Within r2SCAN ΔSCF on HSE06 geometries, an O atom (bonded to 1 Si at 1.60 Å and 1 Ga at 1.84 Å with an angle of 124°; 3.5 Å from the defect's centre; 0.7 Å into the amorphous SiO2 from the interface) at an N vacancy with added 2 H (charge 0; spin moment 1 μB; 0.3 Å into the amorphous SiO2 from the interface) in a stack of SiO₂/GaN(11̄00) interface (remark: atoms' shifts narrowly missed their lab check; one small model of the interface; the mean of any spin-split line; atoms move off their sites; a lower structure may be missing) is found to have a ΔE_B(O 1s) referenced to the average line position inside the a-SiO₂ layer without the defect of -1.31 eV.
An O atom (bonded to 1 H at 0.99 Å and 2 Al at 1.78 to 1.85 Å; bonded to the added H; 2.4 Å into the amorphous Al2O3 from the interface) at an O vacancy with added H (charge +3; 2.6 Å into the amorphous Al2O3 from the interface) in a stack of amorphous InGaZn₄O₇ with an amorphous Al₂O₃ overlayer was studied in HSE06 ΔSCF (remark: atoms' shifts narrowly missed their lab check; one small model of the interface; includes a wider rearrangement of the stack; atoms move off their sites; the passivant doesn't stay bonded at the defect), where its change in the same atom's O 1s binding energy on introducing the defect equals 2.52 eV.
Within HSE06 ΔSCF on r2SCAN geometries, a complex of an O vacancy and H in an interstitial position in cubic scandium oxide in Ia3̄, cubic (charge +1, atom: O with 4 Sc at 2.02 to 2.18 Å, 4.2 Å from the defect) (remark: such values missed their lab check; the H fills the vacancy) is found to have a ΔE_B(O 1s) relative to the perfect crystal of 0.40 eV.
An O atom (of a hydroxyl; neighbours Ga at 1.95 Å (which has 5 O), Ga at 2.06 Å (5 O), In at 2.39 Å (6 O); H at 0.973 Å; 0.97 Å from the defect) at interstitial H (charge +1; as a hydroxyl; nearest metals Ga at 2.3 Å, Ga at 2.4 Å, In at 2.8 Å, Ga at 3.0 Å and Ga at 3.0 Å) in amorphous InGaO_x (In/Ga = 1/2) was studied in r2SCAN ΔSCF (remark: a learned potential made the glass; without the cell's charged background, about 0.2 eV higher per unit of positive charge), where its ΔBE(O 1s) relative to the O mean in the defect-free film equals 1.65 eV.
A complex of Si on the C site and O in an interstitial position in 4H-silicon carbide (4H polytype, charge -2, on the C site with 4 Si at 1.88 to 1.90 Å, atom: O with 4 Si at 1.74 to 2.21 Å, part of the defect) was studied in HSE06 ΔSCF on r2SCAN geometries (remark: such values missed their lab check), where its O 1s BE shift referenced to the oxygen-on-carbon defect with charge +2 equals -5.54 eV.
A complex of F substituting for O and an Al vacancy in rhombohedral perovskite lanthanum aluminate (charge -2, atom: O with 1 Al at 1.81 Å and 4 La at 2.39 to 2.75 Å, 2.1 Å from the defect) was studied in HSE06 ΔSCF on r2SCAN geometries (remark: such values missed their lab check), where its ΔE_B(O 1s) relative to the perfect crystal equals -1.11 eV.
An O atom (bonded to 4 Al at 1.84 to 2.20 Å; 4.3 Å from the defect's centre; 3.1 Å into the amorphous Al2O3 from the interface at the Si face (0001) of 4H-SiC) at an O vacancy (charge +2; 5.3 Å into the amorphous Al2O3 from the interface at the C face (000-1) of 4H-SiC) in a stack of Al₂O₃/4H-SiC(0001) stack was studied in PBEsol ΔSCF on HSE06 geometries (remark: atoms' shifts narrowly missed their lab check; one small model of the interface; includes a wider rearrangement of the stack; not converged with the cell's size), where its change in the same atom's O 1s binding energy on introducing the defect equals 1.52 eV and its initial-state contribution to the O 1s core-level shift relative to the same atom without the defect equals 1.76 eV.
Within PBEsol ΔSCF on HSE06 geometries, an O atom (bonded to 2 Zn at 1.92 to 2.12 Å and 1 In at 2.12 Å; 5.1 Å from the defect's centre; 2.5 Å into the amorphous InGaZn4O7 from the interface) at N on O's site with added H (charge 0; 6.8 Å into the amorphous InGaZn4O7 from the interface) in a stack of amorphous InGaZn₄O₇ with an amorphous HfO₂ overlayer (remark: atoms' shifts narrowly missed their lab check; one small model of the interface) is found to have a change in the same atom's O 1s binding energy on introducing the defect of -0.01 eV, an initial-state contribution to the O 1s core-level shift relative to the same atom without the defect of -0.02 eV and a ΔE_B^final(O 1s), screening term only, vs. the same atom without the defect of 0.01 eV.
An O atom (neighbours Ga at 1.84 Å (which has 4 O), Ga at 1.89 Å (5 O), Zn at 2.02 Å (5 O)) in amorphous GaZnO_x (Ga/Zn = 5/1) (quenched structure 8, no defects) was studied in r2SCAN ΔSCF (remark: not checked against measurements; a learned potential made the glass), where its ΔBE(O 1s) relative to the O mean in the defect-free film equals -0.14 eV.
Within LAK ΔSCF on r2SCAN geometries, a hydroxyl's O at interstitial H (charge +1) in a-In–Ga–Zn–O with cation ratio In:Ga:Zn = 2:1:1 (remark: a learned potential made the glass; without the cell's charged background, about 0.2 eV higher per unit of positive charge; some sites aren't minima in HSE06; some sites include a lasting rearrangement of the glass) is found to have a ΔE_B(O 1s) relative to the O average in the defect-free film (mean of 33 sites) of 1.74 eV, an O 1s BE shift vs. the defect-free film's O mean (lowest of 33 sites) of 0.87 eV, a XPS binding-energy shift of O 1s from the oxygen average in the defect-free film (highest value among 33 sites) of 2.44 eV, an O 1s core-level binding energy shift relative to the O average in the defect-free film, averaged over the 7 sites bonded to 2 In and 1 Zn of 1.63 eV and a ΔE_B(O 1s) relative to the O average in the defect-free film (mean of the 8 sites coordinated to 3 In) of 1.85 eV.
Within PBEsol ΔSCF on HSE06 geometries, an O atom (bonded to 2 Si at 1.64 Å with an angle of 136°; 4.6 Å from the defect's centre; 4.1 Å into the amorphous SiO2 from the other interface) at an O vacancy (charge 0; 6.2 Å into the amorphous SiO2 from the interface) in a stack of m-HfO₂(001)/a-SiO₂ heterostructure (remark: atoms' shifts narrowly missed their lab check; one small model of the interface; includes this model's interface dipole) is found to have a shift in the oxygen 1s binding energy from its average in the interior of the monoclinic HfO₂ in the structure without the defect of 1.72 eV, an O 1s core-level shift in the initial-state approximation, referenced to the average over interior sites of defect-free m-HfO₂ of 0.21 eV and a final-state binding-energy shift ΔE_final of O 1s w.r.t. the interior average of pristine monoclinic-phase HfO₂ of 1.51 eV.
Within PBEsol ΔSCF on r2SCAN+rVV10 geometries, an O atom (in C3H7O; bonded to C, and to Zn of the surface; accepting 2 H bonds from O) of reacted iPrOH (split into C3H7O (on Zn) and H (on O)) on hydroxyl-terminated wurtzite ZnO(0001) with bridging OH at a surface density of 5.6 nm⁻² (coverage = 0.92/nm2) (remark: not checked against measurements; the slab has an unscreened polarization field; other products may be lower) is found to have a core-level O 1s binding-energy shift relative to O bonded to H and C in gaseous iPrOH of -4.47 eV.
A complex of Si substituting for Hf and W substituting for Hf in HZO in Pc, monoclinic (polar orthorhombic phase, Hf and Zr in alternate (001) planes, charge +2, atom: O with 1 W at 1.85 Å, 2 Zr at 2.10 to 2.20 Å and 1 O at 2.39 Å, 1.9 Å from the defect) was studied in r2SCAN ΔSCF (remark: such values missed their lab check), where its O 1s XPS chemical shift vs. the equivalent site in the defect-free crystal equals 0.57 eV, its O 1s BE shift referenced to the mean over O sites in the pristine host equals 0.80 eV, its initial-state O 1s binding-energy shift with respect to the corresponding site in the pristine crystal equals 0.82 eV and its final-state contribution to the O 1s core-level shift relative to the same site in the perfect crystal equals -0.25 eV.
An O atom (bonded to 1 B at 1.36 Å and 1 Si at 1.62 Å with an angle of 130°; bonded to the added B; 5.2 Å into the amorphous SiO2 from the interface) at a Si dangling bond (backed by three O) with B in place of the Si (charge 0; 4.1 Å into the amorphous SiO2 from the interface) in a stack of SiO₂ layer on the (110) surface of silicon was studied in HSE06 ΔSCF (remark: atoms' shifts narrowly missed their lab check; one small model of the interface), where its ΔE_B(O 1s) referenced to the average line position inside the a-SiO₂ layer without the defect equals 0.13 eV.
Within r2SCAN ΔSCF on HSE06 geometries, an O atom (bonded to 2 Si at 1.61 to 1.65 Å with an angle of 135°; 2.6 Å from the defect's centre; 0.6 Å into the Si from the Si/SiO2 interface at the channel's upper face) at interstitial O (charge 0; 1.4 Å into the amorphous SiO2 from the Si/SiO2 interface at the channel's upper face) in a stack of HfO2/SiO2 on Si(001) (remark: atoms' shifts narrowly missed their lab check; one small model of the interface; atoms move off their sites; includes this model's interface dipole) is found to have an O 1s binding energy shift with respect to the average peak position within the amorphous SiO₂ on top of the channel without the defect of -1.06 eV.
An O atom (of a hydroxyl; neighbours Zn at 2.06 Å (which has 4 O), In at 2.20 Å (6 O), In at 2.32 Å (6 O); H at 0.983 Å; 0.98 Å from the defect) at interstitial H (charge +1; as a hydroxyl; nearest metals Zn at 2.4 Å, Ga at 2.4 Å, In at 2.6 Å, In at 2.6 Å and In at 2.7 Å) in amorphous In-Ga-Zn oxide (In:Ga:Zn = 1:2:1) was studied in r2SCAN ΔSCF (remark: a learned potential made the glass; without the cell's charged background, about 0.2 eV higher per unit of positive charge), where its ΔBE(O 1s) relative to the O mean in the defect-free film equals 1.43 eV.
Within LAK ΔSCF on r2SCAN geometries, the O atom (of those within 4 Å) whose 1s level changes most at an O vacancy (charge 0) in amorphous In-Ga-Zn oxide (In:Ga:Zn = 5:1:3) (remark: not checked against measurements; a learned potential made the glass; some sites may ionize in a larger cell; some sites aren't minima in HSE06) is found to have a ΔE_B(O 1s) relative to the O average in the defect-free film (mean of 21 sites) of -0.16 eV, an O 1s BE shift vs. the defect-free film's O mean (lowest of 21 sites) of -1.03 eV, a XPS binding-energy shift of O 1s from the oxygen average in the defect-free film (highest value among 21 sites) of 0.55 eV, an O 1s binding energy shift scatter (1σ, 21 sites) of 0.36 eV, an O 1s core-level binding energy shift relative to the O average in the defect-free film, averaged over the 6 sites bonded to 2 In and 1 Ga of -0.11 eV and an O 1s core-level binding energy shift relative to the O average in the defect-free film, averaged over the 5 sites bonded to 3 In and 1 Zn of -0.34 eV.
Within r2SCAN ΔSCF, a complex of B substituting for Be and B substituting for Be in alpha-beryllium oxide (charge -2, atom: O with 1 B at 1.40 Å and 2 Be at 1.54 to 1.58 Å, 1.4 Å from the defect) (remark: such values missed their lab check) is found to have a ΔE_B(O 1s) relative to the perfect crystal of -2.10 eV, an O 1s initial-state CLS vs. defect-free bulk of -2.01 eV and a final-state relaxation contribution to the O 1s BE shift from the perfect-lattice value of -0.09 eV.
Within LAK ΔSCF on r2SCAN geometries, an O atom (neighbours Ga at 1.86 Å (which has 4 O), Zn at 2.00 Å (4 O), In at 2.17 Å (6 O), In at 2.57 Å (4 O); 3.58 Å from the defect) at an O vacancy holding one H (charge -1; as H on metal; the missing O was bonded to 1 In and 2 Zn; nearest metals Zn at 1.2 Å, In at 1.8 Å, Zn at 2.0 Å, Zn at 3.2 Å and Zn at 3.3 Å) in amorphous In-Ga-Zn oxide (In:Ga:Zn = 2:1:3) (remark: not checked against measurements; a learned potential made the glass; it may ionize in a larger cell; metals trap two of the electrons, and in HSE06 such forms are almost never as stable as charge +1; without the cell's charged background, about 0.2 eV higher per unit of positive charge) is found to have a ΔBE(O 1s) relative to the O mean in the defect-free film of -0.03 eV.
Within PBEsol ΔSCF on r2SCAN+rVV10 geometries, a surface O atom (bonded to 2 H and 2 La; donating 2 H bonds to O; 0.3 Å above the adsorbate-free surface's top heavy atom) beside reacted HBr (split into Br (on La) and H (on O)) on (0001) face of hexagonal-phase La₂O₃ after hydroxylation, with OH at an areal density of 10.0 nm⁻² (coverage = 0.83/nm2) (remark: its lab check passed, but had no case like this; one of several forms of this termination; the surface is metastable, as it has a lower form; the substrate's O line converged slowly; other products may be lower; a little less sure, as it converged slowly) is found to have an O 1s relative binding energy (substrate line set to zero) of 3.75 eV.
Within r2SCAN ΔSCF, an O atom (of a hydroxyl; neighbours In at 2.19 Å (which has 5 O), In at 2.22 Å (6 O), In at 2.44 Å (6 O); H at 0.984 Å; 0.98 Å from the defect) at interstitial H (charge -1; as a hydroxyl; nearest metals In at 2.5 Å, In at 2.6 Å, In at 2.6 Å, In at 2.8 Å and In at 2.9 Å) in amorphous In-Zn oxide (In:Zn = 5:1) (remark: a learned potential made the glass; it may ionize in a larger cell; metals trap two of the electrons, and in HSE06 such forms are almost never as stable as charge +1; without the cell's charged background, about 0.2 eV higher per unit of positive charge) is found to have a ΔBE(O 1s) relative to the O mean in the defect-free film of 1.13 eV.
Within r2SCAN ΔSCF, Li on Ga's site next to a vacancy of O in β-Ga2O3 in C2/m (charge -2, on the O site with 3 Ga at 1.84 to 1.94 Å and the Ga site with 6 O at 1.94 to 2.07 Å, atom: O with 2 Ga at 1.79 to 1.87 Å and 1 Li at 1.96 Å, 2.0 Å from the defect) (remark: such values missed their lab check) is found to have an O 1s XPS chemical shift vs. the equivalent site in the defect-free crystal of -1.53 eV, an O 1s BE shift referenced to the mean over O sites in the pristine host of -1.76 eV, an initial-state O 1s binding-energy shift with respect to the corresponding site in the pristine crystal of -1.57 eV and a final-state contribution to the O 1s core-level shift relative to the same site in the perfect crystal of 0.04 eV.
An O atom (neighbours In at 2.14 Å (which has 5 O), In at 2.19 Å (5 O), In at 2.31 Å (4 O), In at 2.54 Å (6 O); 2.1 Å from the defect) at an O vacancy (charge 0; the missing O was bonded to 3 In; nearest metals In at 1.9 Å, In at 2.0 Å, In at 2.5 Å, Zn at 3.0 Å and Zn at 3.1 Å) in amorphous InZnO_x (In/Zn = 2/1) was studied in LAK ΔSCF on r2SCAN geometries (remark: not checked against measurements; a learned potential made the glass), where its ΔBE(O 1s) relative to the O mean in the defect-free film equals 0.09 eV.
A complex of O substituting for N and O substituting for N in h-boron nitride (at the measured lattice, charge 0, atom: O with 2 B at 1.38 Å, part of the defect) was studied in PBEsol ΔSCF on r2SCAN geometries (remark: such values missed their lab check), where its O 1s BE shift referenced to the oxygen-on-nitrogen defect with charge +1 equals -3.68 eV.
An O atom (of a hydroxyl; neighbours Ga at 1.94 Å (which has 5 O), In at 2.31 Å (6 O); H at 0.968 Å; 0.97 Å from the defect) at interstitial H (charge +1; as a hydroxyl; nearest metals Ga at 2.4 Å, Ga at 2.6 Å, In at 2.8 Å, In at 3.1 Å and Zn at 3.3 Å) in amorphous InGaZnO4 of low density (5.24 g/cm³) was studied in HSE06 ΔSCF on r2SCAN geometries (remark: a learned potential made the glass; includes a lasting rearrangement of the glass; without the cell's charged background, about 0.2 eV higher per unit of positive charge), where its ΔBE(O 1s) relative to the O mean in the defect-free film equals 1.38 eV.
Within r2SCAN ΔSCF, an O atom (neighbours In at 2.03 Å (which has 5 O), In at 2.04 Å (5 O), In at 2.16 Å (6 O); 3.88 Å from the defect) at an O vacancy (charge 0; the missing O was bonded to 1 In and 2 Ga; nearest metals In at 1.4 Å, Ga at 1.8 Å, Ga at 2.3 Å, In at 3.5 Å and In at 3.5 Å) in a-In–Ga–Zn–O with cation ratio In:Ga:Zn = 3:1:1 (remark: not checked against measurements; a learned potential made the glass; it may ionize in a larger cell) is found to have a ΔBE(O 1s) relative to the O mean in the defect-free film of -0.62 eV.
Within r2SCAN ΔSCF, Si on Y's site next to a vacancy of Y in cubic Y2O3 in Ia-3 (charge -2, on the Y site with 6 O at 2.25 to 2.33 Å, atom: O with 3 Y at 2.13 to 2.22 Å, 2.6 Å from the defect) (remark: such values missed their lab check) is found to have a ΔE_B(O 1s) relative to the perfect crystal of -1.26 eV, an O 1s initial-state CLS vs. defect-free bulk of -1.27 eV and a final-state relaxation contribution to the O 1s BE shift from the perfect-lattice value of 0.01 eV.
An O atom (neighbours Ga at 1.83 Å (which has 4 O), Ga at 1.95 Å (5 O), Zn at 2.14 Å (4 O), Zn at 2.37 Å (5 O); 2.97 Å from the defect) at an O vacancy (charge +2; the missing O was bonded to 2 Ga and 1 Zn; nearest metals Zn at 2.8 Å, Ga at 2.9 Å, Ga at 3.0 Å, Zn at 3.0 Å and Ga at 3.3 Å) in amorphous GaZnO_x (Ga/Zn = 1/2) was studied in HSE06 ΔSCF on r2SCAN geometries (remark: not checked against measurements; a learned potential made the glass; includes a lasting rearrangement of the glass; without the cell's charged background, about 0.2 eV higher per unit of positive charge), where its ΔBE(O 1s) relative to the O mean in the defect-free film equals 0.36 eV.
Within PBEsol ΔSCF on r2SCAN+rVV10 geometries, an O atom (bonded to 2 H, and to Zr of the surface; donating an H bond to O) of intact adsorbed H2O on pristine (1̄11) facet of m-ZrO₂ (coverage = 0.75/nm2) (remark: not checked against measurements; at best metastable, as a reacted form is lower) is found to have an O 1s binding energy shift relative to O bonded to 2 H in gas-phase H₂O of -1.74 eV.
An O atom (bonded to 3 Al at 1.78 to 1.95 Å; 2.8 Å from the defect's centre; 2.8 Å into the amorphous Al2O3 from the interface) at an O vacancy (charge 0; 4.2 Å into the amorphous Al2O3 from the interface) in a stack of amorphous Al₂O₃ with an amorphous ZrO₂ overlayer was studied in HSE06 ΔSCF (remark: atoms' shifts narrowly missed their lab check; one small model of the interface), where its change in the same atom's O 1s binding energy on introducing the defect equals 0.04 eV.
An O atom (in a molecule with no bond to the surface; bonded to C; one of 6 alike) of intact adsorbed dicobalt hexacarbonyl tert-butylacetylene on hydroxylated α-cristobalite SiO₂(101) (single silanols, 4.9 OH/nm²) (coverage = 0.61/nm2) was studied in r2SCAN ΔSCF on r2SCAN+rVV10 geometries (remark: not checked against measurements), where its core-level O 1s binding-energy shift (relative to O bonded to C in gaseous CCTBA) equals -0.39 eV, its initial-state part of the O 1s shift (relative to O bonded to C in gaseous CCTBA) equals 0.17 eV and its final-state (screening) part of the O 1s shift (relative to O bonded to C in gaseous CCTBA) equals -0.56 eV.
Within PBEsol ΔSCF on r2SCAN+rVV10 geometries, an O atom (bonded to 2 Si of the surface) of adsorbed atomic O on adsorbate-free (100) surface of Si₀.₅Ge₀.₅ with p(2×2)-ordered tilted dimers (coverage = 0.82/nm2) (remark: not checked against measurements; one random arrangement of the alloy; a bond of the surface opens) is found to have an O 1s binding energy shift relative to O bonded to 2 H in gas-phase H₂O of -3.81 eV.